Computed values

At the optB88-vdW level, a 2D sheet of monoclinic WMo2S3Se3 in Cm (1L) (remark: doubtful: it includes the strain energy of another functional's geometry) shows a formation energy of -0.75 eV per atom.

At the DFT-r2SCAN level, cubic ordered CaTe0.75Se0.25 in Pm-3m (remark: doubtful: it includes the strain energy of another functional's geometry) shows a formation energy of -1.97 eV per atom.

At the PET-OMAD-S+D3(BJ) (machine-learned potential) level, monoclinic WMoSTeSe2 in Pm shows a formation energy of -0.59 eV per atom.

At the PET-OMat-S (machine-learned potential) level, Zr2GeSi3 in C2/m shows a formation energy of -0.64 eV per atom.